At the r2SCAN level, ordered CdTe$_{0.8}$Se$_{0.2}$ in P3m1 shows a G of 14 GPa and an E-modulus of 37 GPa.

At the r2SCAN level, Y3ZrO6 in R-3 shows a G of 62 GPa and an E-modulus of 163 GPa.

At the r2SCAN level, Fe$_{5}$(PO$_{4}$)$_{4}$ in P$\bar{1}$ shows a G of 43 GPa and an E-modulus of 113 GPa.

At the r2SCAN+rVV10 level, sodium tetrachlorogallate in P2$_{1}$2$_{1}$2$_{1}$ shows a G of 8 GPa and an E-modulus of 21 GPa.

At the r2SCAN level, Au9Ge2O8(NO3) in P1 shows a G of 13 GPa and an E-modulus of 36 GPa.

At the r2SCAN level, IrIn in C2/m shows a G of 63 GPa and an E-modulus of 169 GPa.

According to r2SCAN, CaTa3S6 in P63/mcm has a G of 47 GPa and an E-modulus of 115 GPa.

At the r2SCAN level, Mn2Ni5Ge in P4/mmm shows a G of 79 GPa and an E-modulus of 206 GPa.